crystal  system  theory  remark  result
Si–O bond rupture on acid hydrolysis of SiH3-OH with H3O⁺ in aqueous medium  associative attack at 1 molar etchant, with 3 more water molecules included explicitly  r2SCAN-D4/SMD//B3LYP-D4  this method missed its lab check; in ωB97M-V/SMD it lies below a neighboring minimum, so is no barrier from that side; probably too high, as the hydronium must stay beside the bond  Gibbs energy of the first transition state relative to the separated reactants (Si-O forms and H transfer, 25 °C) 36.7 kJ/mol; Gibbs energy of the second transition state relative to the separated reactants (Si-O breaks and H transfer, 25 °C) 41.8 kJ/mol
Y–O bond cleavage in the yttrium silicate cluster model Y(OH)2(H2O)–OSi(OH)3 by aqueous H2O2 with the reagent's O–O bond left intact  pathway with the entering group first bound to the metal, at 1 M etchant with 3 more explicit waters  r2SCAN-D4/SMD//B3LYP-D4  this method missed its lab check; includes the metal's uptake of water; the metal may hold too few waters; forms with a further bridge, which can be much lower, were left out  Gibbs energy of the first transition state relative to the separated reactants (Y-O forms and H transfer, 25 °C) -44.7 kJ/mol; Gibbs energy of the intermediate relative to the separated reactants (with the bond whole and a new group other than water on the metal, 25 °C) -68.4 kJ/mol; Gibbs energy of the second transition state relative to the separated reactants (Y-O breaks, 25 °C) -38.0 kJ/mol
the aqueous cleavage of the Si-N bond of Si(OH)3-NHSi(OH)3 (a cluster model of silicon nitride) by HF with H3PO4  3 further explicit waters, etchant at 1 mol/L, its parts already together, associative path  r2SCAN-D4/SMD//B3LYP-D4  this method missed its lab check; in ωB97M-V/SMD it lies below a neighboring minimum, so is no barrier from that side  Gibbs energy of the first transition state relative to the separated reactants (Si-F forms and 2 H transfers, 25 °C) 12.8 kJ/mol
aqueous OH⁻ cleavage of the Si-As bond of the SiF3-AsH2 cluster, a model of arsenic-doped silicon  associative attack at 1 molar etchant, with 3 more water molecules included explicitly  PBE0-D3(BJ)/SMD//B3LYP-D4  this method missed its lab check; no saddle was found, so a constrained structure stands in for it  Gibbs energy of the first transition state relative to the separated reactants (Si-O forms and H transfer, 25 °C) 41.5 kJ/mol
Si nitride Si-N scission by H3PO4 (SiF3-NHSiH3 cluster, aqueous phase)  etchant at 1 mol/L, no additional explicit waters, associative path  DLPNO-CCSD(T)/CBS//B3LYP-D4 plus ωB97M-V/SMD solvation  this method missed its lab check; no saddle was found, so a constrained structure stands in for it  Gibbs energy of the first transition state relative to the separated reactants (Si-O forms, 25 °C) 31.5 kJ/mol
Ti–N bond-breaking step in wet etching of surface-oxidized titanium nitride by aqueous HF with H3O⁺ (TiF3-NH2 cluster)  1 M pre-complexed etchant, +3 explicit H2O, new metal-ligand bond forms first  ωB97M-V/C-PCM//B3LYP-D4  this method missed its lab check; includes the metal's uptake of water; the metal may hold too few waters  Gibbs energy of the first transition state relative to the separated reactants (Ti-F forms and H transfer, 25 °C) -74.9 kJ/mol
H2O2-induced Ti–N bond breaking without O–O dissociation at an oxidized titanium nitride surface in water (cluster model: TiF3-NH2)  pathway with the entering group first bound to the metal, at 1 M etchant with 3 more explicit waters  ωB97M-V/SMD//B3LYP-D4  this method missed its lab check; no saddle was found, so a constrained structure stands in for it; includes the metal's uptake of water; the metal may hold too few waters  Gibbs energy of the first transition state relative to the separated reactants (Ti-O forms, 25 °C) -70.8 kJ/mol
attack of aqueous F⁻, accompanied by NH4⁺, that breaks the Si–Si bond of the Si cluster model SiF3-SiH3  3 additional explicit water molecules, 1 M preassociated etchant, associative pathway  ωB97M-V/C-PCM//B3LYP-D4  this method missed its lab check; no saddle was found, so a constrained structure stands in for it  Gibbs energy of the first transition state relative to the separated reactants (Si-F forms, 25 °C) 36.5 kJ/mol
Si–H bond scission by HF2⁻(aq) in the Si(OSiH3)2(SiH3)–H cluster representing the native oxide of Si  associative attack at 1 molar etchant, with 3 more water molecules included explicitly  LC-ωPBE-D3(BJ)/SMD//B3LYP-D4  this method missed its lab check  Gibbs energy of the first transition state relative to the separated reactants (Si-F forms and H transfer, 25 °C) 53.9 kJ/mol; Gibbs energy of the intermediate relative to the separated reactants (adduct, 25 °C) 38.6 kJ/mol; Gibbs energy of the second transition state relative to the separated reactants (Si-H breaks and H transfer, 25 °C) 65.1 kJ/mol
the aqueous cleavage of the Si-N bond of SiH-NH at a corner of the cage Si4(NH)6, whose other corners bear H (a cluster model of silicon nitride) by water (helped by H3PO4)  3 further explicit waters, etchant at 1 mol/L, associative path  ωB97M-V/C-PCM//B3LYP-D4  this method missed its lab check; no saddle was found, so a constrained structure stands in for it  Gibbs energy of the first transition state relative to the separated reactants (Si-O forms, 25 °C) 19.0 kJ/mol
the aqueous cleavage of the Ge-Ge bond of GeH2(GeH3)-GeH3 (a cluster model of germanium) by HF2⁻  4 further explicit waters, etchant at 1 mol/L, direct path with no adduct  r2SCAN-D4/SMD//B3LYP-D4  this method missed its lab check; no saddle was found, so a constrained structure stands in for it  Gibbs energy of the first transition state relative to the separated reactants (Ge-F forms and Ge-Ge breaks, 25 °C) 144.1 kJ/mol
breaking of the Ge-Si bond in a cluster model of SiGe, Ge(OH)F2-SiH3, on reaction with HF in the aqueous phase  associative attack at 1 molar etchant, with 3 more water molecules included explicitly  PBE0-D3(BJ)/SMD//B3LYP-D4  this method missed its lab check; in ωB97M-V/SMD it lies below a neighboring minimum, so is no barrier from that side  Gibbs energy of the first transition state relative to the separated reactants (Ge-F forms and H transfer, 25 °C) 23.7 kJ/mol
F⁻-induced cleavage of the Si-C bond of SiF3-CH2NH2 in water (cluster model of an as-deposited or plasma-treated low-k film)  associative attack at 1 molar etchant, with 3 more water molecules included explicitly  ωB97M-V/C-PCM//B3LYP-D4  this method missed its lab check; no saddle was found, so a constrained structure stands in for it  Gibbs energy of the first transition state relative to the separated reactants (Si-O forms and H transfer, 25 °C) 45.6 kJ/mol
acid hydrolysis with H3O⁺ of the Si–H bond of Si(SiH3)F2–H, a Si cluster model, in water  associative attack at 1 molar etchant, with 3 more water molecules included explicitly  ωB97M-V/C-PCM//B3LYP-D4  this method missed its lab check; no saddle was found, so a constrained structure stands in for it; probably too high, as the hydronium must stay beside the bond  Gibbs energy of the first transition state relative to the separated reactants (Si-O forms, 25 °C) 64.7 kJ/mol
In(OH)2(H2O)-PH2 + H2O2 reaction in water (In–P bond oxidation, cluster model of InP)  1 further explicit water, etchant at 1 mol/L, multistep oxidation  ωB97M-V/C-PCM//B3LYP-D4  this method missed its lab check; probably too high, as this functional overestimates saddles with a long O-O bond; includes the metal's uptake of water; the metal may hold too few waters  Gibbs energy of the first transition state relative to the separated reactants (P-O forms, O-O breaks and H transfer, 25 °C) 118.2 kJ/mol
aqueous-phase Si–H scission of SiF3-H by the NH2O⁻ ion  associative attack at 1 molar etchant, with 3 more water molecules included explicitly  ωB97M-V/SMD//B3LYP-D4  this method missed its lab check; no saddle was found, so a constrained structure stands in for it  Gibbs energy of the first transition state relative to the separated reactants (Si-O forms, 25 °C) 37.6 kJ/mol